Simulation summary

r2SCAN predicts that Li2PbO3 (lithium metaplumbate) (C2/c, monoclinic) has an elastic constant (C44) of 52.9 GPa, an elastic constant (C55) of 45.9 GPa, an elastic constant (C66) of 53.5 GPa, an elastic constant (C15) of 29.3 GPa, an elastic constant (C25) of -11.0 GPa and an elastic constant (C35) of 12.2 GPa. r2SCAN predicts that TaNb3C2As2 (P3m1) has a width of hyperbolic range of 0.00 eV and a mean interband ε2 from 800 to 2500 nm of 30. r2SCAN shifted to the HSE06 gap gives PuNpNa2N4 (P2/m, monoclinic) a calculated onset above band gap of 0.12 eV, an onset of direct absorption at 10 per μm of 1.62 eV, a direct absorption at 589 nm of 13 per μm and an efficiency of an ideal solar cell 0.5 μm thick by direct absorption of 29.6 %. r2SCAN predicts that RuEuGe (P4/nmm, tetragonal) has a permittivity at 633 nm (ε1) of 1.1 and a permittivity at 633 nm (ε2) of 14.